Computed values

We ran PBEsol on a neutral missing Pt atom (v_Pt) in ordered W0.5Mo0.5Pt [P4/mmm] (32-atom simulation cell, with respect to the elemental phases) and found that its defect formation enthalpy ΔHf is 3.06 eV.

When a neutral Sc vacancy (site 1 of 2) in Y2Sc4InN7 [C2/m] (42-atom cell, from the pure elements) is calculated with LDA (remark: doubtful: it includes the strain energy of another functional's geometry), the defect formation enthalpy ΔHf is 9.89 eV.

We ran r2SCAN on a neutral missing Ag atom (v_Ag) in SnAg2Au9 [P4/mmm] (24-atom simulation cell, with respect to the elemental phases) and found that its defect formation enthalpy ΔHf is 0.67 eV.

We ran BEEF-vdW on a neutral Pb vacancy in MgPb2S2Se [I4/mmm] (30-atom cell, from the pure elements) (remark: doubtful: it includes the strain energy of another functional's geometry) and found that its defect formation enthalpy ΔHf is 2.28 eV.

When a neutral Pt vacancy (site 3 of 6) in Ir2Pt6GeSi7 [Pm] (32-atom cell, from the pure elements) is calculated with r2SCAN+D3(BJ)-ATM (remark: doubtful: it includes the strain energy of another functional's geometry), the defect formation enthalpy ΔHf is 1.81 eV.

When a neutral missing As atom (v_As) in Ga4NP2As [Pmm2] (32-atom simulation cell, with respect to the elemental phases) is calculated with AM05 (remark: doubtful: it includes the strain energy of another functional's geometry), the defect formation enthalpy ΔHf is 2.10 eV.

When a neutral Cu interstitial (Cu_i) in Sn4Cu5Au [P1] (30-atom simulation cell, with respect to the elemental phases) is calculated with HSE06 (remark: doubtful: it includes the strain energy of another functional's geometry), the defect formation enthalpy ΔHf is 0.09 eV.

When a neutral Sc-on-Rh antisite (Sc_Rh) in NiRhScY [F-43m] (32-atom simulation cell, with respect to the elemental phases) is calculated with HSE06 (remark: doubtful: it includes the strain energy of another functional's geometry), the defect formation enthalpy ΔHf is 3.33 eV.